{"formula": "adsorbate-free InP(110)", "case": "recoil ejection of P from the surface, one trajectory, P atom with 3 P-In bonds to the surface, 0.01 Å down from the highest atom, given 7.278 eV at 25° from the outward surface normal, random unshadowed azimuth, cell area 1.47 nm², T = 0 K", "xc": "r²SCAN molecular dynamics", "kinetic energy of the P along the normal (at 109.46 fs) [eV]": 0.26}